When MnP-type NiSi (Pnma) ((001) plane strained biaxially by +1.5%) is calculated with PBEsol, the phonon-limited resistivity at 300 K is 9.1 μΩ cm. Experimentally, unstrained NiSi (Pnma) has a resistivity of 10.5 μΩ cm (298 K).